Computed values

the gas-phase reaction Zr(tBu)4 → ZrH(tBu)3 + Me2C=CH2 was studied in ωB97M(2)//PBE0-D3(BJ) (remark: not checked against measurements), where its activation enthalpy at 298 K (one step) equals 139.0 kJ/mol. NH₃ adsorbed on the clean RuAl(110) surface (molecular adsorption, coverage 1.00 nm⁻²) was studied in rev-vdW-DF2, where its shortest bond from adsorbate N to surface Ru equals 2.23 Å. Within LAK ΔSCF on r2SCAN geometries, a Ga atom (neighbours O at 1.80, 1.84, 1.86 and 1.87 Å; nearest metal Zn at 2.92 Å; 2.35 Å from the defect) at interstitial H (charge +1; as a hydroxyl; nearest metals Ga at 2.3 Å, Zn at 2.7 Å, In at 2.7 Å, Ga at 2.9 Å and In at 2.9 Å) in In-Ga-Zn oxide (amorphous, 1:3:2 metal atomic ratio) (remark: not checked against measurements; a learned potential made the glass; without the cell's charged background, about 0.2 eV higher per unit of positive charge) is found to have a core-level Ga 2p binding-energy shift (relative to its element's mean in the defect-free film) of 0.40 eV. SiMe3(OMe) adsorbed on dried amorphous SiO2, with strained, exposed Si and 1.4 free OH per nm² (molecular adsorption, coverage 0.69 nm⁻²) was studied in r2SCAN+rVV10 (remark: one small patch, and a learned potential made the glass; the surface is metastable, as it has a lower form), where its net Bader charge on the adsorbate equals 0.05 e and its vacuum level shift on adsorption equals -1.20 eV. Within DFT-r2SCAN, an O-vacancy defect near the SiO₂/Si(001) interface, structure 2 (at a depth of 2.5 Å in amorphous SiO₂ from interface 1, 2-fold coordinated by Si) (remark: one site in one model; one charge is only metastable; the same calculation in HSE06 missed its lab check) is found to have a transition level above valence band of Si (+2/+1) of -0.76 eV, a transition level above valence band of Si (+2/0) of -1.56 eV and a transition level above valence band of Si (+1/0) of -2.37 eV. Within r2SCAN with a full core hole, an O atom (neighbours Zn at 1.90 Å (which has 3 O), Ga at 1.93 Å (5 O), In at 2.16 Å (4 O); 2.15 Å from the defect) at an O vacancy (charge +2; the missing O was bonded to 1 In and 3 Zn; nearest metals In at 1.6 Å, Zn at 2.5 Å, Zn at 2.5 Å, Zn at 2.7 Å and Ga at 3.0 Å) in In-Ga-Zn oxide (amorphous, 1:1:4 metal atomic ratio) (broadened by 1 eV, energy scale aligned to the experimental peak of ZnO) (remark: not checked against measurements; a learned potential made the glass) is found to have a peak cross-section of the O K-edge absorption (1st of 5 peaks) of 0.97 Mb, a peak cross-section of the O K-edge absorption (2nd of 5 peaks) of 0.67 Mb, a peak cross-section of the O K-edge absorption (3rd of 5 peaks) of 0.71 Mb, a peak cross-section of the O K-edge absorption (4th of 5 peaks) of 0.53 Mb and a peak cross-section of the O K-edge absorption (5th of 5 peaks) of 0.56 Mb. Within r2SCAN-D4//ωB97X-D3(BJ), the gas-phase ion-pair formation e⁻ + Mg(SH)2 → Mg(SH)⁺ + SH⁻ + e⁻ (remark: not checked against measurements) is found to have a thermochemical threshold energy at 0 K of 8.61 eV. Within r2SCAN+rVV10//rev-vdW-DF2, adsorbed HF on Al-terminated Al₃Ti(110) (remark: the same calculation in rev-vdW-DF2 missed its lab check on binding energies) is found to have a harmonic free energy of adsorption at 10 Pa (200 °C) of 0.61 eV, a harmonic free energy of adsorption at 10 Pa (300 °C) of 0.79 eV and a harmonic free energy of adsorption at 10 Pa (400 °C) of 0.96 eV. Within DFT (LDA), yttrium-doped wurtzite GaN (33.3% of cation sites) ((0001) film, +3% epitaxial strain, one Ga₃₂Y₁₆N₄₈ SQS supercell) (remark: not checked against measurements) is found to have a lattice constant a of 3.468 Å and a lattice constant c of 5.073 Å. Within r2SCAN+rVV10, BuSH adsorbed on bare W(110) (coverage 0.88 per nm², reacted: split into C4H9S (on W) and H (on W), 1 S-H bond opened) (remark: this method missed its lab check; other products may be lower) is found to have a reactive adsorption energy from the gas (negative if exothermic) of -3.87 eV. the reaction CH2C(CH2)NC* → CH2CCH2* + CN* on Ni/Si-terminated NiSi(111) was studied in rev-vdW-DF2 (remark: not checked against measurements), where its reaction energy (each species adsorbed separately) equals -0.20 eV. A surface Mo atom (bonded to 10 Mo, and to O of the adsorbate; 0.4 Å above the adsorbate-free surface's top heavy atom) beside intact adsorbed MoO2Cl2 on adsorbate-free Mo(110) (areal coverage of 0.89 per square nanometer) was studied in r2SCAN ΔSCF on r2SCAN+rVV10 geometries (remark: its lab check passed, but had no case like this; partly dissociated, with a bond stretched by over 18%; at best metastable, as a reacted form is lower), where its core-level Mo 3d5/2 binding energy (from the Fermi level, calibrated to one measured line) equals 228.30 eV, its core-level Mo 3d5/2 binding-energy shift (relative to the substrate's own line) equals 0.41 eV, its initial-state part of the Mo 3d5/2 shift (relative to the substrate's own line) equals 0.55 eV and its final-state (screening) part of the Mo 3d5/2 shift (relative to the substrate's own line) equals -0.14 eV. Within r2SCAN+rVV10, an I atom (bonded to Hf, and to Si of the surface; one of 2 alike) of intact adsorbed HfI4 on pristine p(2×2)-reconstructed Si(100) with buckled dimers (areal coverage of 0.85 per square nanometer) is found to have a bond length I-Hf of 3.07 Å, a bond length I-Si (to the surface) of 2.57 Å and a height above the adsorbate-free surface's top heavy atom of 2.0 Å. Within RPBE, Si at the Σ5 (001) twist grain boundary in fcc Ir (one solute atom per 0.74 nm²) (remark: the same calculation in r2SCAN missed its lab check) is found to have a segregation energy from a substitutional site in bulk Ir (negative if bound) (most stable site) of -0.73 eV. Within HSE06 (relaxed in HSE06) + transition-state theory with r2SCAN prefactors, an O vacancy in amorphous In-Ga-Zn oxide (In:Ga:Zn = 4:1:1) (174-atom sample no. 5) (remark: a learned potential made the glass; not checked against measurements; the highest saddle's energy is only estimated; a lower path may be missing) is found to have an activation energy of the defect's diffusivity (charge +2, 100 to 400 °C) of 1.63 eV and a log10 of the diffusivity's Arrhenius prefactor in cm²/s (charge +2, 100 to 400 °C) of -0.2. hcp Hf in P63/mmc (r2SCAN structure) was studied in r2SCAN + Boltzmann transport with a constant relaxation time (remark: this method missed its lab check on Hall coefficients for a constant mean free path), where its ordinary weak-field Hall coefficient at 295 K (negative if electron-like) (field along a) equals -2.49 ×10⁻¹⁰ m³/C, its ordinary weak-field Hall coefficient at 295 K (negative if electron-like) (field along c) equals 0.195 ×10⁻¹⁰ m³/C and its ordinary weak-field Hall coefficient at 295 K (negative if electron-like) (averaged over directions) equals -1.60 ×10⁻¹⁰ m³/C. SiGe (F-43m) with Ga on 3.12% of the Ge sites (7.3×10²⁰ cm⁻³) (ordered alloy, periodic array of neutral dopants, at the undoped r2SCAN lattice, no spin-orbit coupling) was studied in HSE06 on r2SCAN geometries (remark: not checked against measurements), where its energy of the conduction valley at L relative to the band edge (undoped host) equals 0.427 eV and its change on doping in the energy of the conduction valley at L relative to the band edge equals 0.014 eV. Within r2SCAN+rVV10, a free-standing (011) film of 8 cation layers cut from polar orthorhombic (Pca21) Hf0.5Zr0.5O2 (polar axis c, Hf and Zr in alternate planes, with 1 × (3 O replaced by 2 N) on each face per 37 Å² cell) (remark: not checked against measurements) is found to have a change from the bulk in the spacing between cation layers 7 and 8 (counted from the polarization's positive face) of -8.1 %. Within HSE06 on r2SCAN geometries, an O atom (neighbours In at 2.20 Å (which has 5 O), In at 2.21 Å (4 O), In at 2.24 Å (5 O), In at 2.27 Å (5 O); 2.66 Å from the defect) at an O vacancy (charge +1; the missing O was bonded to 4 In; nearest metals In at 2.0 Å, In at 2.3 Å, In at 2.4 Å, In at 2.8 Å and In at 4.0 Å) in a-In₂O₃ (remark: not checked against measurements; a learned potential made the glass; it may ionize in a larger cell; this form is never the stable one in HSE06) is found to have an isotropic ¹⁷O hyperfine coupling of -77.1 MHz, a principal ¹⁷O hyperfine value (smallest in size) of -67.6 MHz, a principal ¹⁷O hyperfine value (middle in size) of -67.9 MHz and a principal ¹⁷O hyperfine value (largest in size) of -96.0 MHz. the reaction Al(N(CH3)2)* → Al* + N(CH3)2* on Al-terminated Al3Ta(110) was studied in rev-vdW-DF2 (remark: this method puts whole depositions too far uphill), where its reaction energy (each species adsorbed separately) equals -0.36 eV. The reaction Si-Si + H2 → Si-H + H-Si of one molecule with one Si-Si bond in amorphous hydrogenated silicon carbide (a-SiC:H) containing 42 at.% hydrogen (Si₄₀C₄₄H₆₀ model) (reaction at the bond whose TS lies lowest of those examined) was studied in r2SCAN on r2SCAN+rVV10 geometries (remark: barely checked against measurements; the glass is a bond-switching model; probably about 0.2 eV too low, to judge by coupled cluster on molecules), where its activation barrier (from the molecule's lowest state beside the bond) equals 1.43 eV. Within r2SCAN+rVV10, a rearranged form of amorphous Si3N4 with F and NH, after replacing 5.2 N per nm² by 3 F each (surface area of 1.16 nm² per cell) (remark: a rebuilt layer, which a real surface needn't reach; from a provisional projection; one patch of a glass that a learned potential made) is found to have a mean ICOHP of the intact back bonds to N before the modification (surface Si bonded to 1 F of the added atoms) of -8.05 eV and a mean ICOHP of the intact back bonds to N after the modification (surface Si bonded to 1 F of the added atoms) of -8.29 eV. Within r2SCAN + transition-state theory with a kT/h prefactor, an O vacancy near the interface of HfO2/SiO2 on Si0.75Ge0.25(001) strained to Si (2.6 Å into the amorphous SiO2 from interface 1, the upper (001) face of Si0.75Ge0.25 against SiO2, total charge +1, reaction: among the atoms of Si-H-Si, a step that breaks Si-H and forms O-H) (remark: one path at one site in one model; a more direct path may be much lower; not checked against measurements) is found to have a log10 of the zero-point-corrected forward rate per second (at 125 °C) of -18.4, a log10 of the zero-point-corrected forward rate per second (at 400 °C) of -5.4, a log10 of the zero-point-corrected reverse rate per second (at 125 °C) of -2.6 and a log10 of the zero-point-corrected reverse rate per second (at 400 °C) of 4.0. Within G₀W₀@r2SCAN + r2SCAN relaxation energies, P on Dy's site in Dy2O3 in Ia-3 (on the 8a site with 6 O neighbours at a mean 2.28 Å) (remark: the host's gap may be too narrow; not converged with the cell's size; not checked against measurements; 4f levels left out) is found to have a transition level above valence band (+2/0) of 3.39 eV. germanium-doped tetragonal-phase Hf₀.₅Zr₀.₅O₂ (P42/nmc), doping level 6.25% of cation sites (ε_xx = ε_yy = +3% referred to the polar phase's (111) plane, this phase's own lowest-energy orientation, one SQS realization, Hf₁₅Zr₁₅Ge₂O₆₄) was studied in r2SCAN+rVV10 (remark: not checked against measurements; the tetragonal cell is distorted, and is tetragonal only on average), where its shortest edge of the pseudocubic cell equals 5.077 Å, its middle edge of the pseudocubic cell equals 5.138 Å and its longest edge of the pseudocubic cell equals 5.254 Å. dissociation of adsorbed cyclo[CH₂CHCHCH₂CHCHCHCH] into cyclo[CH₂CHCHCHCHCHCHCH]* and H* on Cu(111) was studied in r2SCAN+rVV10//rev-vdW-DF2 (remark: not checked against measurements), where its reaction energy (each species adsorbed separately) equals -0.34 eV. single Sn atom on free-standing monolayer 1H-WSe₂ with one Se of the top layer substituted by O was studied in HSE06+rVV10 on r2SCAN+rVV10 geometries (remark: the same calculation in r2SCAN+rVV10 missed its lab check), where its binding energy (at its deepest site, against the free atom, positive if bound) equals 1.16 eV, its energy relative to the free atom (at the transition state for passing through) equals 3.44 eV, its energy relative to an adatom on the pristine sheet (at its deepest site) equals -0.18 eV and its energy relative to an adatom on the pristine sheet (at the transition state for passing through) equals 4.42 eV. a 4-layer stack of MoS2 in AbA BcB CaC AcA stacking (sites lettered from the bottom, anions in capitals) was studied in DFT (LDA) (remark: not checked against measurements; the LDA lacks long-range dispersion), where its interlayer binding energy (per interface) equals 12.74 meV/Å². the first intermediate in the aqueous cleavage of the Si-C bond of SiF3-CH3 (a cluster model of a low-k organosilicate) by water (2 further explicit waters, in pure water, associative path; at this point: adduct) was studied in ωB97M-V/SMD//B3LYP-D4, where its Si-C Wiberg bond order (bond to the leaving group) equals 0.80, its intrinsic atomic orbital charge on the central Si equals 1.95 e, its intrinsic atomic orbital charge on the leaving C equals -0.94 e and its Si-O Wiberg bond order (new bond) equals 0.38. Within PBEsol + Landauer transport, the Σ57 (227)[1-10] symmetric tilt grain boundary in fcc Rh (remark: the same calculation in r2SCAN missed its lab check; may include another fault beside the boundary) is found to have a specific resistance of 0.336 fΩ m², a mean electron reflection probability of 44.2 % and a Landauer conductance per area of 1.316 ×10¹⁵ S/m². Within r2SCAN ΔSCF, a Ti atom (bonded to 1 O at 2.05 Å and 5 N at 2.08 to 2.15 Å; bonded to the added O; 4.2 Å into the electrode from the electrode's outer plane) at interstitial O (2.4 Å into the electrode from the electrode's outer plane) in a stack of m-phase ZrO₂(010) film between TiN(001) contacts with 5.5 added oxygen atoms per square nanometer (remark: atoms' shifts narrowly missed their lab check; one small model of the interface; includes a wider rearrangement of the stack; atoms move off their sites) is found to have a core-level Ti 2p binding-energy shift (relative to the same atom without the defect) of 0.11 eV. A surface Hf atom (bonded to 5 O, and to O of the adsorbate; 1.5 Å below the adsorbate-free surface's top heavy atom) beside intact adsorbed butanal on hydroxylated monoclinic HfO2(-111), with 2.3 terminal OH and 2.3 bridging OH per nm² (coverage 0.76 per nm²) was studied in r2SCAN ΔSCF on r2SCAN+rVV10 geometries (remark: its lab check passed, but had no case like this; its calibration, in a metal, may not carry over; a bond of the surface opens; less sure for a transition metal in a compound), where its core-level Hf 4f7/2 binding energy (from the vacuum level of the adsorbate-free surface, calibrated to one measured line) equals 21.19 eV.